Computed values

When AgBr6InMg (P312) is calculated with optB86b-vdW, the volume is 28.3 Å³ per atom.

When Rb2C2O4 (Pbam) is calculated with HSE06 hybrid DFT, the electronic permittivity is 2.29, the lowest optical vibration at Γ is 34 cm⁻¹ and the highest vibration at Γ, with the longitudinal shift is 1760 cm⁻¹.

When CsO2Y (P6_3/mmc) is calculated with the Bethe-Salpeter equation (on r2SCAN's bands, from G0W0's gap), the computed photon energy of the first bright exciton (counted from G0W0's gap) is 4.88 eV.

When GeNa2O5Ti (Ima2) is calculated with r2SCAN meta-GGA, the magnetic moment is 0.00 μB per atom.

When CdZnP2S6 (R3) is calculated with HSE06 hybrid DFT, the computed least direct gap is 3.51 eV.

We ran HSE06 hybrid DFT on CuGaSeS (Pmm2) and found that its computed least direct gap is 1.24 eV, its density is 4.96 g/cm³ and its energy above competing phases is 22 meV/atom. In experiments on CuGaSeS (I-42d), the optical gap is 1.92 eV (absorption).

We ran r2SCAN meta-GGA on NbS (P-6m2) and found that its resistivity at 300 K of a square wire 8 nm wide in r2SCAN is 18.7 μΩ cm.

We ran rev-vdW-DF2 on Cl7GaNRe (Cm) and found that its formation energy is -0.82 eV per atom.

We ran r2SCAN meta-GGA on T2-B2SiW5 and found that its volume is 12.6 Å³ per atom.

We ran HSE06 hybrid DFT on elpasolite Cs2F6KY and found that its computed band gap is 8.91 eV.

When As2Cu3KLi2 (R-3m) is calculated with r2SCAN+rVV10, the magnetic moment is 0.00 μB per atom.

When BiHo2O3Tb (C2/m) is calculated with r2SCAN meta-GGA (remark: 4f moments left out), the magnetic moment is 0.00 μB per atom.

When AsBiS2Te (R3m) is calculated with HSE06 hybrid DFT, the computed least direct gap is 0.99 eV.

When Bi2S2Te (R-3m) (temperature: 300) is calculated with Boltzmann equation in PET-MAD (on a structure that the potential relaxed and DFT didn't), the free path beyond which half of the heat is carried at 300 K by the Boltzmann equation in a learned potential is 14.8 nm.

When Al2As2K2O7 (R-3m) is calculated with r2SCAN meta-GGA, the electronic permittivity by r2SCAN is 2.70.

When CuZrS2 (P3m1) is calculated with r2SCAN meta-GGA, the magnetic moment is 0.00 μB per atom.